{"compound": "Zr15MoO32(02-1) slab", "space_group": "P1", "method": "r2SCAN", "E_surf [J/m^2]": 1.47}
{"compound": "PtBiSb(201) slab", "space_group": "P213", "method": "r2SCAN+rVV10", "E_surf [J/m^2]": 1.05}
{"compound": "LiHf3N4", "space_group": "Pm-3m", "system": "(100) surface", "method": "r2SCAN", "E_surf [J/m^2]": 1.49}
{"compound": "Sn5Se7", "space_group": "C2/m", "method": "r2SCAN+rVV10", "crystal density [g/cc]": 5.93, "decomposition energy ΔE_d (compound minus competing phases) [meV per atom]": 28, "E_coh [eV atom⁻¹]": 3.45, "density of states at the Fermi level [per eV per atom]": 0.19}
{"compound": "DyCuW2O8", "space_group": "P2/c", "method": "HSE06", "remark": "4f levels left out", "theoretical minimum direct band gap [eV]": 2.28, "theoretical E_g (with SOC) [eV]": 2.04}
{"compound": "V2O5", "space_group": "Pnma", "method": "G0W0 with the Bethe-Salpeter equation (from r2SCAN)", "G0W0-BSE energy of the first direct exciton [eV]": 2.63, "theoretical excitonic binding energy entering the optical bandgap [eV]": 1.21}
{"compound": "MgZn2O3(132) slab", "space_group": "Imm2", "method": "r2SCAN", "E_surf [J/m^2]": 1.28}
{"compound": "SbAsTeSe2", "space_group": "R3m", "method": "rev-vdW-DF2", "E_f [eV atom⁻¹]": -0.17}
{"compound": "Ca3Ga3Si2", "space_group": "Cmcm", "system": "(021) surface", "method": "r2SCAN", "E_surf [J/m^2]": 0.74}
{"compound": "Cu6Sn5(112) slab", "space_group": "C2/c", "method": "r2SCAN", "vacuum work function [eV]": 4.42}
{"compound": "ZnGaAlO4", "space_group": "P4122", "method": "r2SCAN", "atomic volume [Å3/atom]": 9.9}
{"compound": "BaRh5Sb3", "space_group": "Cmcm", "method": "r2SCAN", "atomic volume [Å3/atom]": 20.5}